Formula  Space group  System  Method  Result
Co$_{4}$Ir$_{2}$Pt  Imm2  -  PET-OMat-S (machine-learned potential)  lowest ω$_{opt}$(Γ) (< 0 if imaginary) 70.14 1/cm
Ga$_{2}$IrTi$_{5}$(100) surface  I4/mmm  11.3 Å thin film  GGA-PBEsol  electron work function 4.60 eV